Sr2LaO3 (strontium lanthanum oxide) in C2/m was studied in TM, where its electronic DOS in a window of about ±0.4 eV centered on the Fermi energy equals 0.263 states/eV per atom.
Within DFT-r2SCAN, PtSeTe in P-3m1 is found to have an electronic DOS in a window of about ±0.4 eV centered on the Fermi energy of 0.329 states/eV per atom.
Within DFT-HSE06, the point defect Pd_Au in beta-Ti3Au in Pm-3n (substitution level 1/16) is found to have an electronic DOS in a window of about ±0.4 eV centered on the Fermi energy of 0.654 states/eV per atom.
Within optB88-vdW, the point defect Pb_Mg in Ca-Mg-Ir compound CaMg2Ir in Cmcm (substitution level 1/16) is found to have an electronic DOS in a window of about ±0.4 eV centered on the Fermi energy of 0.463 states/eV per atom.
Within DFT (LDA), the point defect Mo_Zr in Sc3ZrSn2N2 (scandium zirconium tin nitride) in P3m1 (substitution level 1/4) is found to have an electronic DOS in a window of about ±0.4 eV centered on the Fermi energy of 0.405 states/eV per atom.
the Fe-Co-Pt compound Fe3Co2Pt4 in C2/m was studied in GAM, where its electronic DOS in a window of about ±0.4 eV centered on the Fermi energy equals 0.826 states/eV per atom, its DOS spin polarization near E_F equals -66.28 % and its largest single-site spin moment (m_max) equals 3.207 μ_B.
Within vdW-DF-cx, La3Co2Sn7 in P2/m is found to have an electronic DOS in a window of about ±0.4 eV centered on the Fermi energy of 0.637 states/eV per atom.
Within r2SCAN+rVV10, CaRu2Zn2B in P4/mmm is found to have an electronic DOS in a window of about ±0.4 eV centered on the Fermi energy of 0.593 states/eV per atom.
The point defect Pt_Al in CsCl-type IrAl (substitution level 1/16) was studied in LAK, where its electronic DOS in a window of about ±0.4 eV centered on the Fermi energy equals 0.225 states/eV per atom.
The point defect Vac_Mg[0] (next to 12 Mg) in Mg-Nb-Bi compound Mg14NbBi in P-6m2 (48-atom host supercell) was studied in DFT-HSE06, where its electronic DOS in a window of about ±0.4 eV centered on the Fermi energy equals 0.403 states/eV per atom.
Within GAM, Co3NiP4 (cobalt nickel phosphide) in Pm (remark: doubtful: it relaxed to a cell whose proportions differ from the given one's by over 8%) is found to have an electronic DOS in a window of about ±0.4 eV centered on the Fermi energy of 0.528 states/eV per atom.
The point defect Mn_Co (12-fold site) in GdCo9Si2 (gadolinium cobalt silicide) in I41/amd (substitution level 1/18) was studied in GAM, where its electronic DOS in a window of about ±0.4 eV centered on the Fermi energy equals 1.090 states/eV per atom, its DOS spin polarization near E_F equals -58.31 %, its net μ_spin per cell equals 38.4 μ_B and its largest single-site spin moment (m_max) equals 6.621 μ_B.